First-principles data

compound & symmetry & method & remark & ΔE_mix vs. Pm-3m CoFe and Pm-3m CoAl [meV per atom] \\
\hline
Co2AlFe & P4/mmm & PW91 & doubtful: it includes the strain energy of another functional's geometry & 3.560 \\